{"formula": "elemental silicon (Si)", "case": "scandium interstitial defect (Sc_i), total magnetization (μB): 2 for q = +1, 3 for q = 0", "xc": "HSE", "remark": "the spin is unsure; such barriers missed their lab check, and real ones can be far lower", "Marcus capture barrier (electron capture at charge +1) [eV]": 0.12}
{"formula": "gallium mononitride (GaN)", "case": "nitrogen vacancy defect paired with indium incorporated on the gallium sublattice (VN–InGa), total magnetization (μB): 0 for q = +1, 1 for q = 0", "xc": "r²SCAN", "remark": "one charge would lose its carrier to a band; from an extrapolated curve; such barriers missed their lab check, and real ones can be far lower", "Marcus capture barrier (electron capture at charge +1) [eV]": 0.17, "Marcus capture barrier (hole capture at charge 0) [eV]": 1.29}
{"formula": "baddeleyite-type hafnium(IV) oxide", "case": "hydrogen interstitial defect paired with nitrogen incorporated on the oxygen sublattice (H_i–N_O), O site surrounded by 3 Hf atoms averaging 2.08 Å away, m_tot(q = +3) = 1 μB, m_tot(q = +2) = 0 μB, q = +3 not in its ground-state configuration", "xc": "DD-r2SCAN", "remark": "it has rearranged away from the named sites; one charge is never the lowest (negative U); the pair isn't bound at some charges; the carrier changes its orbital on the way; the host also self-traps holes; such barriers missed their lab check, and real ones can be far lower", "Marcus capture barrier (hole capture at charge +2) [eV]": 0.04}
{"formula": "4H-carborundum", "case": "carbon divacancy (VC–VC), C(k) and C(k) sites, total magnetization 0 μ_B (q = 0) and 1 μ_B (q = -1)", "xc": "HISS", "remark": "such barriers missed their lab check, and real ones can be far lower", "Marcus capture barrier (electron capture at charge 0) [eV]": 0.09, "Marcus capture barrier (hole capture at charge -1) [eV]": 2.35}
{"formula": "β-trisilicon tetranitride", "case": "platinum interstitial defect (Pt_i), total magnetization (μB): 0 for q = 0, 1 for q = -1", "xc": "DD-r2SCAN", "remark": "one charge is never the lowest (negative U); such barriers missed their lab check, and real ones can be far lower", "Marcus capture barrier (electron capture at charge 0) [eV]": 0.25}
{"formula": "beta-Ga2O3", "sg": "C2/m", "case": "interstitial C, net spin 0 μB at charge +4 and 1 μB at charge +3", "xc": "HSE", "remark": "one charge is never the lowest (negative U); the host also self-traps holes; from an extrapolated curve; such barriers missed their lab check, and real ones can be far lower", "Marcus capture barrier (hole capture at charge +3) [eV]": 0.03}